Formula; Case; Functional; Remark; Result
gas-phase reaction HCOOH → COOH + H; -; CCSD(T)//PBE0-D3(BJ); not checked against measurements; molar reaction enthalpy at 298 K 411.0 kJ mol⁻¹
the gas-phase reaction Rh(hfac)(cod) + NH3 → Rh(NH2)(cod) + Hhfac; cod: 1,5-cyclooctadiene, hfac: hexafluoroacetylacetonato; ωB97M-V//PBE0-D3(BJ); not checked against measurements; "enthalpy change of the reaction at 298 K 208.1 kJ mol⁻¹; Gibbs free energy of reaction at 298 K and 1 bar 190 kJ mol⁻¹; Gibbs free energy of reaction at 500 K and 1 bar 176 kJ mol⁻¹; Gibbs free energy of reaction at 700 K and 1 bar 162 kJ mol⁻¹"